Computed values

C<sub>9</sub>H<sub>15</sub>F<sub>6</sub>N<sub>3</sub>O<sub>3</sub>PRe in P2<sub>1</sub> was studied in r²SCAN+rVV10, where its n(N 2p) per atom summed over filled states equals 3.7, its normalized first moment of the occupied N 2p projected density of states about the VBM equals -5.24 eV, its n(H 1s) per atom summed over filled states equals 0.6, its normalized first moment of the occupied H 1s projected density of states about the VBM equals -5.52 eV, its n(Re 5d) per atom summed over filled states equals 5.8 and its normalized first moment of the occupied Re 5d projected density of states about the VBM equals -1.68 eV.
Within r2SCAN, Zr4Zn2In in Cc is found to have a n(Zr 4d) per atom summed over filled states of 3.3, a centre of gravity of the occupied Zr 4d states with respect to the Fermi energy of -1.42 eV, a n(Zn 3d) per atom summed over filled states of 9.9, a centre of gravity of the occupied Zn 3d states with respect to the Fermi energy of -7.22 eV, a n(In 5s) per atom summed over filled states of 1.2 and a centre of gravity of the occupied In 5s states with respect to the Fermi energy of -5.83 eV.